When one Sb atom on free-standing monolayer GaS with one S vacancy in the upper face is calculated with HSE06+rVV10 on r²SCAN+rVV10 geometries (remark: not checked against measurements; may not be converged), the through-sheet diffusion barrier from above, starting at the landing site is 3.98 eV and the out-of-plane diffusion barrier across the sheet from the bottom side, from the landing site is 1.24 eV.
When one Cr atom on free-standing 1H-MoS2 single layer with one column of S (upper and lower) substituted by O is calculated with HSE06+rVV10 on r²SCAN+rVV10 geometries (remark: not checked against measurements; the path crosses beside the opening; assumes that the spin changes freely), the permeation barrier across the sheet, referenced to the landing site is 3.51 eV.
When single Ni adatom on a free-standing pristine 1T-ZrS2 monolayer is calculated with rev-vdW-DF2 on r²SCAN+rVV10 geometries (remark: not checked against measurements), the permeation barrier across the sheet, referenced to the landing site is 2.30 eV.
When single Co atom on freestanding h-BN monolayer with a 21.8° tilt grain boundary of pentagon-heptagon (5-7) pairs containing B-B bonds is calculated with RPBE on r²SCAN+rVV10 geometries (remark: not checked against measurements; assumes that the spin changes freely), the through-sheet diffusion barrier from above, starting at the landing site is 1.25 eV and the out-of-plane diffusion barrier across the sheet from the bottom side, from the landing site is 0.79 eV.
We ran rev-vdW-DF2 on r²SCAN+rVV10 geometries on lone Mo atom on a substrate-free h-BN monolayer having a divacancy (remark: not checked against measurements; assumes that the spin changes freely; leaving the opening costs more) and found that its permeation barrier across the sheet, referenced to the landing site is 1.43 eV.
When single Ag adatom on a free-standing h-BN monolayer containing a single B vacancy is calculated with rev-vdW-DF2 on r²SCAN+rVV10 geometries (remark: not checked against measurements; assumes that the spin changes freely; leaving the opening costs more), the permeation barrier across the sheet, referenced to the landing site is 1.17 eV.
We ran r²SCAN+rVV10 on rev-vdW-DF2 geometries on one Mn atom on free-standing monolayer 1H-NbS2 with two S vacancies, one in each face and as close as they can be (remark: not checked against measurements; assumes that the spin changes freely; noisy, as this method makes the sheet falsely magnetic) and found that its permeation barrier across the sheet, referenced to the landing site is 2.65 eV.
We ran RPBE on r²SCAN+rVV10 geometries on one Fe atom on suspended single-layer 1T-SnS2 with a closest-spaced pair of V_S, one per face (remark: not checked against measurements; assumes that the spin changes freely) and found that its permeation barrier across the sheet, referenced to the landing site is 1.52 eV.
We ran RPBE on r²SCAN+rVV10 geometries on one aluminum atom on an unsupported 1T-phase PtS2 monolayer with one sulfur vacancy on the upper side (remark: not checked against measurements; may not be converged; assumes that the spin changes freely) and found that its through-sheet diffusion barrier from above, starting at the landing site is 2.00 eV and its out-of-plane diffusion barrier across the sheet from the bottom side, from the landing site is 0.69 eV.
We ran RPBE on r²SCAN+rVV10 geometries on single Ru atom on freestanding 1H-WSe2 monolayer with two adjacent Se column vacancies (four Se atoms missing) (remark: not checked against measurements; assumes that the spin changes freely; leaving the opening costs more) and found that its permeation barrier across the sheet, referenced to the landing site is 0.37 eV.
We ran r²SCAN+rVV10 on one Pt adatom on free-standing graphene with an isolated C vacancy at a biaxial tensile strain of 4% (remark: not checked against measurements; leaving the opening costs more) and found that its permeation barrier across the sheet, referenced to the landing site is 1.45 eV.
When Mn adatom on free-standing graphene with a hexavacancy (one six-membered ring missing) whose 6 rim atoms are replaced by O is calculated with HSE06+rVV10 on r²SCAN+rVV10 geometries (remark: not checked against measurements), the permeation barrier across the sheet, referenced to the landing site is 1.13 eV.